PET-MAD-S 1.6 (machine-learned potential) gives PbCaF4 (I41/amd) a volume per atom of 15.4 A^3/atom. LDA predicts that ScAgSe2 (P3m1) has a calculated minimum direct energy gap of 1.325 eV. HSE06 predicts that SnZnTe2 (P3m1) has a calculated minimum direct energy gap of 0.744 eV. HISS predicts that ordered Zr2.5Ti0.5Si2 (P4/m) has a calculated energy gap of 0.00 eV. PET-OMat-S (machine-learned potential) predicts that Ti3Ga2 (R-3m) has a volume per atom of 16.3 A^3/atom. vdW-DF-cx gives Rb2HfCl2I4 (C2/m) a volume per atom of 37.0 A^3/atom. LDA predicts that AlGaSe5 (I-4) (remark: doubtful) has a m_h* (harmonic average over directions) of 0.541 m_e. LDA gives Sc3TiIn4 (I4/mmm) a calculated energy gap of 0.00 eV. r2SCAN predicts that Na2LiNb3O6 (Cm) has a volume per atom of 10.6 A^3/atom. r2SCAN predicts that Li2TiF6 (P-31m) (strained +1.12% in shear between [0001] and [1-100]) has a static ε_r of 10.1. HSE06 predicts that ZrMoTi2Si4 (Pm) has a calculated energy gap of 0.00 eV. HSE06 predicts that ZnIn2Se4 (I-4) has a calculated minimum direct energy gap of 1.953 eV. As measured, it has a smallest direct gap of 1.82 eV (thiogallate, 300 K, optical).